Computed values

crystal  case  theory  remark  result
clean W(110) surface  AlCl3 adsorbed on a full inhibitor layer of butanethiol (bound by BuSH → C4H9S* + ½ H2; 6.1 per nm²), less one molecule per cell,, 1.48 nm² cell, gas at 10 Pa  transition-state theory on r²SCAN+rVV10  not checked against measurements; it binds more strongly between the inhibitors; the reference layer relaxed to a lower form; with estimated vibrations  log10 of the equilibrium fractional coverage by the intact molecule, ignoring reactions (250 °C) -7.8
Cl-terminated monoclinic HfO₂(1̄11) (2.3 terminal and 6.9 bridging Cl nm⁻²)  reaction Cl* + RuO4 → RuO4Cl* (bound by one of its O in the place of that Cl), 1.31 nm² cell, gas at 10 Pa  transition-state theory on r²SCAN+rVV10  this method missed its lab check on sticking probabilities; includes the strain of a crowded layer  Arrhenius activation energy of the reaction from the adsorbed state (250 °C) 1.13 eV; log10 of the prefactor of the reaction from the adsorbed state in s⁻¹ (250 °C) 11.0; log10 of the rate constant of the reaction from the adsorbed state in s⁻¹ (250 °C) 0.1; log10 of the reverse rate constant in s⁻¹ (250 °C) 10.4; log10 of the forward rate per site in s⁻¹, ignoring the reverse reaction (250 °C) -8.2
bare Cu(110)  reaction MoO2Cl2 → MoO2Cl* + Cl* at a full inhibitor layer of butanethiol (bound by BuSH → C4H9S* + ½ H2; 5.6 per nm²), 1.08 nm² cell  rev-vdW-DF2//r²SCAN+rVV10  not checked against measurements; the inhibitors move aside, over an unknown barrier; the top may be a constrained point on the way into the layer  transition-state energy (relative to the separated reactants) 1.77 eV
TiN(111) + 1 ML O (next-layer N sites) + 1/3 ML H (on O)  reaction O-H* + Hf(MeCp)2Me2 → O-Hf(MeCp)Me2* + MeCpH (Hf(MeCp)2Me2 = dimethylbis(methylcyclopentadienyl)hafnium), 1.62 nm² cell  optB88-vdW//r²SCAN+rVV10  r2SCAN+rVV10 missed its lab check on barriers; a higher saddle may lie on the way; an unconfirmed saddle  activation barrier (from the adsorbed state) 1.42 eV; transition-state energy (relative to the separated reactants) 0.26 eV
non-crystalline Al₂O₃ with an areal fluorine density of 7.2 atoms nm⁻²  reaction Ru(tmm)(CO)3 → Ru(tmm)(CO)2* + CO (Ru(tmm)(CO)3 = tricarbonyl(trimethylenemethane)ruthenium) at a full inhibitor layer of aniline (bound by aniline → aniline*; 0.9 per nm²), 1.11 nm² cell, gas at 10 Pa  transition-state theory on ωB97M-V//r²SCAN+rVV10  not checked against measurements; an unconfirmed saddle; one patch of a glass that a learned potential made; the slab has a lower form; with estimated vibrations  log10 of the net rate per site in s⁻¹, ignoring competing reactions (150 °C) -13.6; log10 of the net rate per site in s⁻¹, ignoring competing reactions (250 °C) -11.2; log10 of the net rate per site in s⁻¹, ignoring competing reactions (350 °C) -9.5
clean Ru(0001) surface  MoO2Cl2 adsorbed on a full inhibitor layer of butanal (bound by butanal → C4H7O* + ½ H2; 3.8 per nm²), 1.57 nm² cell, gas at 10 Pa  transition-state theory on r²SCAN+rVV10  not checked against measurements; with estimated vibrations  log10 of the equilibrium fractional coverage by the intact molecule, ignoring reactions (400 °C) -2.8
amorphous SiO2 with 4.1 OH per nm²  reaction CoCp(CO)2 → Co(C5H5)(CO)* + CO (CoCp(CO)2 = dicarbonyl(cyclopentadienyl)cobalt) at a full inhibitor layer of acetic acid (bound by AcOH + OH* → C2H3O2* + H2O; 3.4 per nm²), 1.45 nm² cell, gas at 10 Pa  transition-state theory on optB88-vdW//r²SCAN+rVV10  not checked against measurements; from a constrained structure, not a true saddle; one patch of a glass that a learned potential made; the slab has a lower form; with estimated vibrations  log10 of the rate constant of the reaction from the adsorbed state in s⁻¹ (250 °C) -9.0
clean Mo(110) surface  reaction CoCp(CO)2 → Co(C5H5)(CO)* + CO* (CoCp(CO)2 = dicarbonyl(cyclopentadienyl)cobalt), 1.12 nm² cell  r²SCAN+rVV10  this method missed its lab check on barriers  transition-state energy (relative to the separated reactants) -4.26 eV
Si(110), with one H on each top Si atom  reaction MoCl5 → MoCl4* + Cl* (opening one of the surface's Si-Si bonds), 1.25 nm² cell, gas at 10 Pa  transition-state theory on rev-vdW-DF2//r²SCAN+rVV10  this method missed its lab check on sticking probabilities; a higher saddle may lie on the way; a spin crossing wasn't calculated; other bonds change too; the product can fall back, so it assumes a further step that takes 1 s; with estimated vibrations  log10 of the net rate per site in s⁻¹, ignoring competing reactions (150 °C) -15.4; log10 of the net rate per site in s⁻¹, ignoring competing reactions (250 °C) -15.1; log10 of the net rate per site in s⁻¹, ignoring competing reactions (350 °C) -14.8; log10 of the net rate per site in s⁻¹, ignoring competing reactions (450 °C) -14.6
amorphous Si3N4 with 4.3 NH2 and 4.3 NH per nm²  reaction [C6H12BO2]* + Ru(tmm)(CO)3 → [C6H12BO2]Ru(tmm)(CO)2* + CO (Ru(tmm)(CO)3 = tricarbonyl(trimethylenemethane)ruthenium) at a full inhibitor layer of pinacolborane (bound by HBpin + H* → BC6H12O2* + H2; 1.7 per nm²), 1.16 nm² cell  rev-vdW-DF2//r²SCAN+rVV10  not checked against measurements; its edge-sharing tetrahedra may be unusually reactive; one patch of a glass that a learned potential made; the slab has a lower form  transition-state energy (relative to the separated reactants) 1.80 eV; activation barrier (from the adsorbed state) 2.27 eV; reaction energy (from the separated reactants to the adsorbed products) 1.38 eV; reaction energy (from the separated reactants to the separated products) 1.39 eV
Mo native oxide, modeled as a-MoO₃ with 4.1 OH/nm²  reaction O-H* + Ru(tmm)(CO)3 → O-Ru(CO)3(tmm·H)* (Ru(tmm)(CO)3 = tricarbonyl(trimethylenemethane)ruthenium) at a full inhibitor layer of bis(dimethylamino)dimethylsilane (bound by SiMe2(NMe2)2 + H* → SiC4H12N* + C2H7N; 2.0 per nm²), less one molecule per cell,, 1.46 nm² cell  HSE06-D3(BJ)//r²SCAN+rVV10  not checked against measurements; one patch of a glass that a learned potential made  reaction energy (from the separated reactants to the adsorbed products) -1.24 eV
4H-SiC(0001), with one OH on each top Si atom  reaction O-H* + Hf(MeCp)2Me(OMe) → O-Hf(MeCp)2(OMe)* + CH4 (Hf(MeCp)2Me(OMe) = methoxo(methyl)bis(methylcyclopentadienyl)hafnium), 0.98 nm² cell, gas at 10 Pa  transition-state theory on rev-vdW-DF2//r²SCAN+rVV10  not checked against measurements; on the hexagonally stacked one of this polytype's two terraces  Arrhenius activation energy of desorption of the gaseous product (250 °C) 0.06 eV; log10 of the rate constant of desorption of the gaseous product in s⁻¹ (250 °C) 12.8